First-principles data

r2SCAN on HSE06 geometries run on monoclinic hafnia [P2₁/c, #14], tungsten–yttrium defect pair (W_Hf–Y_Hf), charge 0, spin 1/2, about C1 symmetry, nucleus: O with 1 W at 1.92 Å, 1 Hf at 2.10 Å and 1 Y at 2.34 Å, 1.92 Å from the atom with the most spin (remark: in a test radical the isotropic part was over 25% off the all-electron value) finished: ¹⁷O isotropic hyperfine coupling constant = -3.16 MHz, axial component of the ¹⁷O hyperfine tensor, (A∥ − A_iso)/2 = -7.04 MHz
DD-PBE0 on HSE06 geometries run on zircon-type hafnium silicate, lanthanum-on-hafnium substitution (La_Hf), charge +1, spin 1, about C1 symmetry, nucleus: O with 1 Si at 1.60 Å, 1 Hf at 2.12 Å and 1 La at 2.44 Å, 2.42 Å from the atom with the most spin (remark: the defect's images may have set the spin's place) finished: ¹⁷O isotropic hyperfine coupling constant = -2.57 MHz, axial component of the ¹⁷O hyperfine tensor, (A∥ − A_iso)/2 = -7.37 MHz, ¹⁷O quadrupole coupling constant = 3.52 MHz, Voronoi atomic spin population ρ = 0.080 electrons
DD-PBE0 on HSE06 geometries run on rutile germania [P4₂/mnm, #136], aluminum–nitrogen defect pair (Al_Ge–N_O), charge +1, spin 1/2, about C1 symmetry, nucleus: O with 2 Ge at 1.85 to 1.87 Å and 1 Al at 1.92 Å, 2.39 Å from the atom with the most spin (remark: this charge is never the stable one) finished: ¹⁷O isotropic hyperfine coupling constant = -9.50 MHz, axial component of the ¹⁷O hyperfine tensor, (A∥ − A_iso)/2 = -12.3 MHz, ¹⁷O quadrupole coupling constant = 6.32 MHz, Voronoi atomic spin population ρ = 0.068 electrons
PBEsol on HSE06 geometries run on ordered Hf₀.₅Zr₀.₅O₂ [Pc, #7], aluminum–hydrogen defect pair (Al_Zr–Hᵢ), polar orthorhombic phase, Hf and Zr in alternate (001) planes, charge +1, spin 1/2, about C1 symmetry, nucleus: O with 1 Zr at 2.04 Å, 1 Hf at 2.11 Å and 1 O at 2.28 Å, with the most spin (remark: a lower, rearranged state exists) finished: ¹⁷O isotropic hyperfine coupling constant = -23.4 MHz, axial component of the ¹⁷O hyperfine tensor, (A∥ − A_iso)/2 = -75.6 MHz, ¹⁷O quadrupole coupling constant = -7.74 MHz, Voronoi atomic spin population ρ = 0.490 electrons